crystal	space group	functional	result
TiMnSr₂O₅	Ima2	r2SCAN+U	electron density of states mass 1.9 m_e; effective density of conduction states at 300 K 6.3e+19 per cm³; distance to the next conduction band of its spin 0.76 eV; hole mass 7.1 m_e; hole density of states mass 8.7 m_e; effective density of valence states at 300 K 6.4e+20 per cm³
C₁₆H₁₇N	P2₁	r2SCAN+rVV10	electron density of states mass 2.3 m_e; effective density of conduction states at 300 K 9e+19 per cm³; distance to the next conduction band 0.19 eV; hole mass 7.4 m_e; hole density of states mass 9.0 m_e; effective density of valence states at 300 K 6.7e+20 per cm³
FeGeOS	P2₁2₁2₁	r2SCAN	electron density of states mass 9.9 m_e; effective density of conduction states at 300 K 7.8e+20 per cm³; distance to the next conduction band of its spin 0.00 eV; hole mass 1.8 m_e; hole density of states mass 2.0 m_e; effective density of valence states at 300 K 7.2e+19 per cm³
PuNaF₄	P4/mmm	r2SCAN	electron density of states mass 18 m_e; effective density of conduction states at 300 K 1.9e+21 per cm³; distance to the next conduction band of its spin 0.50 eV; hole density of states mass 25 m_e; effective density of valence states at 300 K 3.2e+21 per cm³; distance to the next valence band of its spin 0.03 eV
Pr₆N₃S₄Br	Pnma	r2SCAN	electron density of states mass 2.5 m_e; effective density of conduction states at 300 K 9.7e+19 per cm³; distance to the next conduction band 0.00 eV; hole mass 1.9 m_e; hole density of states mass 3.7 m_e; effective density of valence states at 300 K 1.8e+20 per cm³
C24H30Cl2N6Pd	P-1	r2SCAN+rVV10	electron density of states mass 16 m_e; effective density of conduction states at 300 K 1.6e+21 per cm³; distance to the next conduction band 0.36 eV; hole mass 18 m_e; hole density of states mass 16 m_e; effective density of valence states at 300 K 1.5e+21 per cm³
AgZr2F11	Ibam	r2SCAN	electron density of states mass 8.9 m_e; effective density of conduction states at 300 K 6.6e+20 per cm³; distance to the next conduction band 0.18 eV; hole mass 31 m_e; hole density of states mass 16 m_e; effective density of valence states at 300 K 1.6e+21 per cm³
Ca3Si2O7	Ima2	r2SCAN	electron density of states mass 0.52 m_e; effective density of conduction states at 300 K 9.5e+18 per cm³; distance to the next conduction band 1.04 eV; hole mass 9.7 m_e; hole density of states mass 10 m_e; effective density of valence states at 300 K 8.1e+20 per cm³